First-principles data

compound & symmetry & theory & V/N [Å³ per atom] \\
\hline
triclinic Zn3TiMg & P-1, #2 & r2SCAN & 15.8 \\